Calculated properties

CoNi2 (space group C2/m), -2% uniaxial strain parallel to [010] | DFT (r2SCAN) | density of states within about 0.2 eV of the Fermi energy: 0.847 states/eV per atom | spin polarization near E_F: -68.67 % | maximum spin magnetic moment on a single atom: 1.899 Bohr magnetons
CoAu3Al4 (space group P-3m1), lattice parameters set to CoAu3Sn4 values | hybrid DFT (HSE06) | density of states within about 0.2 eV of the Fermi energy: 0.457 states/eV per atom
Co3Ga (space group Fm-3m) | DFT (PBEsol) | density of states within about 0.2 eV of the Fermi energy: 1.231 states/eV per atom | average Fermi velocity: 2.160 10⁵ m/s | spin polarization near E_F: -64.68 % | maximum spin magnetic moment on a single atom: 1.639 Bohr magnetons
bismuth oxytelluride (Bi2O2Te) (space group I4/mmm) | rVV10 | density of states within about 0.2 eV of the Fermi energy: 0.063 states/eV per atom
Fe2MnPd (space group Fm-3m) | WC | density of states within about 0.2 eV of the Fermi energy: 0.956 states/eV per atom | average Fermi velocity: 2.597 10⁵ m/s | spin polarization near E_F: -62.10 % | maximum spin magnetic moment on a single atom: 3.066 Bohr magnetons
YCo5 (space group P6/mmm), +1.5% uniaxial strain parallel to [11-20] | DFT (PBEsol) | density of states within about 0.2 eV of the Fermi energy: 1.523 states/eV per atom | spin polarization near E_F: -78.36 % | maximum spin magnetic moment on a single atom: 1.581 Bohr magnetons | energy difference ΔE with respect to the unstrained lattice: 1.359 meV per atom | stress along the uniaxial loading direction (positive for tension): 2.241 GPa; vs observed: unstrained YCo5 (CaCu5 type, P6/mmm): ordered moment 1.74 μB (for Co, neutron diffraction)
HfPdAg (space group I4mm), +0.5% uniaxial strain parallel to [110] | DFT (r2SCAN) | density of states within about 0.2 eV of the Fermi energy: 0.341 states/eV per atom | average Fermi velocity: 5.686 10⁵ m/s | energy difference ΔE with respect to the unstrained lattice: 0.282 meV per atom | stress along the uniaxial loading direction (positive for tension): 1.157 GPa
InGeBi (space group Cm), lattice parameters set to InGeSb values | DFT (r2SCAN) | density of states within about 0.2 eV of the Fermi energy: 0.382 states/eV per atom | arithmetic mean of the Voigt and Reuss shear moduli: 23.17 GPa | Young's modulus E in the Hill approximation: 61.95 GPa | Voigt-Reuss-Hill Poisson ratio ν_VRH: 0.337 | polycrystalline longitudinal elastic wave velocity v_l: 3.272 km s⁻¹ | transverse sound velocity v_t of the polycrystalline aggregate: 1.623 km s⁻¹
Ge7C (space group P-43m), +1.6% biaxial strain in the (111) plane | DFT (PBEsol) | density of states within about 0.2 eV of the Fermi energy: 0.098 states/eV per atom | energy difference ΔE with respect to the unstrained lattice: 5.524 meV per atom | half-trace of the in-plane stress tensor (compression negative): 2.786 GPa
AsTe2 (space group P-3m1) | HSE12s (remark: doubtful: the k-mesh, or the interpolation on it, may be too coarse) | density of states within about 0.2 eV of the Fermi energy: 0.591 states/eV per atom | average Fermi velocity: 10.03 10⁵ m/s
Ni3Pt4Cu (space group P4/mmm), +2% uniaxial strain parallel to [001] | hybrid DFT (HSE06) | density of states within about 0.2 eV of the Fermi energy: 0.342 states/eV per atom | spin polarization near E_F: -29.36 % | maximum spin magnetic moment on a single atom: 1.325 Bohr magnetons
PtZn7Ni (space group Fmm2) | DFT (PBEsol) | density of states within about 0.2 eV of the Fermi energy: 0.317 states/eV per atom | arithmetic mean of the Voigt and Reuss shear moduli: 39.35 GPa | Young's modulus E in the Hill approximation: 107.0 GPa | Voigt-Reuss-Hill Poisson ratio ν_VRH: 0.360 | polycrystalline longitudinal elastic wave velocity v_l: 4.274 km s⁻¹ | transverse sound velocity v_t of the polycrystalline aggregate: 1.999 km s⁻¹
VSi (space group P213) | DFT (LDA) | density of states within about 0.2 eV of the Fermi energy: 0.498 states/eV per atom
Ir3AgCu4 (space group Cm) | hybrid DFT (HSE06) | density of states within about 0.2 eV of the Fermi energy: 0.734 states/eV per atom
Ca5Al4Sn (space group P4/mmm) | DFT (r2SCAN) | density of states within about 0.2 eV of the Fermi energy: 0.409 states/eV per atom
Ni2AuSn4 (space group R-3m) | r²SCAN+rVV10 | density of states within about 0.2 eV of the Fermi energy: 0.345 states/eV per atom